Simulation summary

When a shorted capacitor of polar (Pca21) Hf0.5Zr0.5O2 (001) between Ti-ended TiC(111) electrodes (8 cation planes thick, ordered alloy, rock-salt TiC strained to fit the film, abrupt single-domain model, polarization counted from cubic fluorite, polarized from bottom to top, with one O moved from the film's outermost layer into the electrode at the top interface, one per 79 Å², neutral cell, planes counted from the interface that the polarization points away from) is calculated with r²SCAN+rVV10 (remark: not checked against measurements; an electrode reconstructed; the defect may be spread over several sites; the film became distorted at an interface), the band shift due to the defect at cation plane 1, relative to EF is 0.02 eV, the band shift due to the defect at cation plane 2, relative to EF is 0.05 eV, the band shift due to the defect at cation plane 3, relative to EF is 0.07 eV, the band shift due to the defect at cation plane 4, relative to EF is 0.09 eV, the band shift due to the defect at cation plane 5, relative to EF is 0.12 eV and the band shift due to the defect at cation plane 6, relative to EF is 0.15 eV.
When a slab of Pca2_1 Hf0.5Zr0.5O2(111) in contact on both sides with the (111) surface of short-circuited iridium electrodes (6 cation planes thick, ordered alloy, fcc Ir strained to fit the film, abrupt single-domain model, polarization counted from cubic fluorite, polarized from bottom to top, with one O vacancy just under cation plane 6 from the bottom (by its place in the cubic fluorite), on a site that is threefold in the bulk, one per 45 Å², neutral cell, planes counted from the interface that the polarization points away from) is calculated with r²SCAN+rVV10 (remark: not checked against measurements; the vacancy moved to another sort of site, and these values are for that one), the band shift due to the defect at cation plane 1, relative to EF is -0.04 eV, the band shift due to the defect at cation plane 2, relative to EF is -0.07 eV, the band shift due to the defect at cation plane 3, relative to EF is -0.10 eV, the band shift due to the defect at cation plane 4, relative to EF is -0.12 eV, the band shift due to the defect at cation plane 5, relative to EF is -0.12 eV and the band shift due to the defect at cation plane 6, relative to EF is -0.05 eV.